DFT results

Formula, Space group, Case, experiment, Functional, Remark, Result
reactant complex of the gas-phase ligand exchange SiH(N(CH3)2)3 + Al(CH3)3 → Si(CH3)(N(CH3)2)3 + AlH(CH3)2, -, singlet state, -, r2SCAN-D4//ωB97X-D3(BJ), not checked against measurements, enthalpy at 298 K relative to the separated reactants -79.6 kJ/mol
3C-carborundum, F-43m, "fluorine dopant on a carbon site (F(C)), 3C polytype, charge +2, spin 1/2, about C3v symmetry, nucleus: C with 4 Si at 1.88 to 1.89 Å, 3.57 Å from the atom with the most spin, mean of 3 alike", -, HSE06, probably depends on the cell's size, isotropic ¹³C hyperfine coupling a 10.1 MHz; axial ¹³C hyperfine coupling b (A∥ = a + 2b) 0.07 MHz; net spin on the atom (in its Voronoi cell) 0.001 electrons; net s spin on the atom (in its PAW sphere) 0.001 electrons
clean ruthenium (0001) surface, -, "bis(ethylcyclopentadienyl)ruthenium adsorbed on a full inhibitor layer of hexanethiol (bound by HexSH → C6H13S* + ½ H2; 5.7 per nm²), surface cell area 1.57 nm², p = 10 Pa", -, transition-state theory on r2SCAN+rVV10, not checked against measurements; with estimated vibrations, "log10 of the equilibrium fractional coverage by the intact molecule, ignoring reactions (250 °C) -11.3"
Si0.25Ge0.75(001)-2×1 with co-adsorbed H on surrounding sites, -, "reaction Si2H6(g) → SiH3* + SiH3* (dissociative adsorption) at the two atoms of one dimer (bare Si and bare Si), 2.51 nm² simulation cell", -, transition-state theory on r2SCAN+rVV10, this method missed its lab check on barriers; one random arrangement of the alloy, "log10 of the rate of crossing the barrier in s⁻¹ (from the gas at 1 Torr, per free site, 300 °C) 0.7; log10 of the rate of crossing the barrier in s⁻¹ (from the gas at 1 Torr, per free site, 400 °C) 0.9; log10 of the rate of crossing the barrier in s⁻¹ (from the gas at 1 Torr, per free site, 500 °C) 1.0; log10 of the rate constant of crossing the barrier in s⁻¹ (from the adsorbed state, 300 °C) 8.2; log10 of the rate constant of crossing the barrier in s⁻¹ (from the adsorbed state, 400 °C) 8.8; log10 of the rate constant of crossing the barrier in s⁻¹ (from the adsorbed state, 500 °C) 9.3"
orthorhombic vanadia, Pmmn, -, formation enthalpy = -1559 kJ/mol (298 K), r2SCAN+rVV10//rev-vdW-DF2, not checked against measurements; has imaginary modes, formation energy -2.49 eV/atom
B4 zinc monoxide, -, "arsenic dopant on an oxygen site (As(O)), charge state q = 0, spin S = 1/2, defect density 1×10²⁰ cm⁻³", -, HSE06 (partly with r2SCAN force constants) + T-matrix and Boltzmann transport, the same calculation in r2SCAN missed its lab check; leaves out scattering by the defect's spin or reorientation, lattice thermal conductivity at 300 K (perpendicular to c) 23.5 W/(m K); lattice thermal conductivity at 300 K (along c) 27.8 W/(m K)
8-formula-unit anatase TiO2 supercell with 1 Sn substituted for Ti, -, "pseudomorphic (101) layer, biaxial strain ε∥ = 0%, P-42m, indexed on the ideal anatase cell", -, LDA, the same calculation in r2SCAN+rVV10 missed its lab check; r2SCAN+rVV10 missed a lab check of how strain shifts anatase's soft mode, soft-mode frequency along a 132 cm-1; soft-mode frequency along b 132 cm-1; soft-mode frequency along c 310 cm-1; soft-mode share of the ionic permittivity along a 0.14; soft-mode share of the ionic permittivity along b 0.14; soft-mode share of the ionic permittivity along c 0.35
amorphous SiO2, -, "one N2 molecule, at one cell's bottleneck, in a ring of 9 Si and 9 O atoms, centred 2.23 Å from the nearest atom of the undisturbed glass, closest contact N to O 2.60 Å", -, r2SCAN on r2SCAN+rVV10 geometries, not checked against measurements; a learned potential made the glass, "barrier to permeation (highest point of the easiest path through the glass, relative to the free gas) 1.13 eV; barrier to diffusion (highest point of the easiest path through the glass, relative to the lowest site) 1.23 eV"
beta-trisilicon tetranitride, P63/m, "titanium dopant on a silicon site (Ti(Si)), charge -1, spin 1/2, about Cs symmetry, nucleus: Si with 4 N at 1.67 to 1.76 Å, 2.97 Å from the atom with the most spin", -, PBEsol on HSE06 geometries, the isotropic part lacks core polarization, isotropic ²⁹Si hyperfine coupling a -31.7 MHz; axial ²⁹Si hyperfine coupling b (A∥ = a + 2b) -0.77 MHz
monoclinic zirconium oxide, -, "hydrogen interstitial defect (H(i)), charge 0, spin 1/2, about C1 symmetry, nucleus: O with 4 Zr at 2.15 to 2.24 Å, 2.2 Å from the atom with the most spin", -, r2SCAN on HSE06 geometries, this charge is never the stable one, quadrupole coupling eQVzz/h of ¹⁷O -0.73 MHz; net spin on the atom (in its Voronoi cell) 0.033 electrons
clean α-Al2O3(0001), -, "etch step *AlF + HF(g) → *AlF-F + H (on 1 O) (HF splitting its H-F bond; once the site has reacted with 1 HF), in-plane supercell area: 1.37 nm2", -, r2SCAN+rVV10, -, Bader charge of the reacting O atom at the transition state -1.62 e; Bader charge of the reacting Al atom at the transition state 2.61 e; Bader charge of the reacting F atom at the transition state -0.83 e; Bader charge of the reacting H atom at the transition state 0.68 e
the reaction P2* → 2 P* on Ir(211), -, -, -, non-spin-polarized r2SCAN+rVV10//rev-vdW-DF2, the same calculation in rev-vdW-DF2 missed its lab check; these minima needn't be the lowest, forward barrier from the local minimum just before the transition state 0.063 eV; reverse barrier from the local minimum just after the transition state 0.632 eV
complexation of aqueous [VO(OH)3] by HF to form [VOF(OH)2] with loss of H2O, -, -, -, r2SCAN-D4/SMD//B3LYP-D4 with 12 explicit outer waters, "not checked against measurements, and ωB97M-V/SMD's mean absolute error on binding constants is 1.8 log units; a species often fell apart among outer waters", log10 of the equilibrium constant at 25 °C 1.2
one Na atom on free-standing monolayer h-BN with a six-atom hole (one ring), -, -, -, r2SCAN+rVV10, this method missed its lab check, "binding energy (at its deepest site, against the free atom, positive if bound) 3.28 eV; energy relative to bulk Na (at its deepest site) -2.15 eV; energy relative to an adatom on the pristine sheet (at its deepest site) -3.14 eV"
amorphous In-Zn mixed oxide with a molar In-to-Zn ratio of 1:3, -, "O atom (bonded to 1 In and 3 Zn at 1.92 to 2.11 Å), quenched structure 3, no defects", -, HSE06 on r2SCAN geometries, such values missed their lab check; a learned potential made the glass, quadrupole coupling C_Q of ¹⁷O 2.43 MHz
the gas-phase reaction BiH2(OiPr) → BiH2(OH) + propene, -, -, -, transition-state theory on PBE0-D3(BJ), not checked against measurements, log10 of the high-pressure rate constant in s⁻¹ (200 °C) -12.3; log10 of the high-pressure rate constant in s⁻¹ (300 °C) -7.7; log10 of the high-pressure rate constant in s⁻¹ (400 °C) -4.5